formula  symmetry  case  method  conduction-band effective mass [m0]
HgN3  P21/c  2 GPa  optB88-vdW  1.45
WInO4  P-3m1  (10-10)-plane biaxial strain: -3%, cell clamped out of plane  DFT-PBEsol  1.80